Q: What does PBEsol give for hexagonal tellurium trioxide (space group P6322, no. 182)?
A: The total energy with respect to the R-3c structure is 69.50 meV atom⁻¹.